[r2SCAN] BaCa6O(PO4)4 [R-3m]: bulk modulus = 99 GPa
[r2SCAN] Zr6TaIn5 [Cmmm]: DOS at the Fermi level (SOC included) = 0.63 per eV per atom
[r2SCAN] Ba6Sr3Pt [Cmcm]: net magnetization = 0.01 μ_B/atom
[r2SCAN+U] Mn₅Li₆O₁₀ [Cm]: net magnetization = 0.00 μ_B/atom